Computed values

| Crystal | Symmetry | Functional | Hole eff. mass (directional harmonic avg.) [m_0] |
|---|---|---|---|
| Sr4SSe3 | No. 47 | rMS-RPBEl | 0.521 |